Calculated properties

compound, symmetry, functional, remark, lowest phonon frequency ω_min (imaginary shown as negative) [cm⁻¹], phonon cutoff frequency [cm⁻¹], highest zone-centre LO frequency [cm⁻¹]
Ba2Nd2Fe4O11, Cmmm, r2SCAN+U, has imaginary modes, -62, 753, 729
brannerite-type CuV2O6, C2/m, r2SCAN meta-GGA, has imaginary modes, -54, 960, 960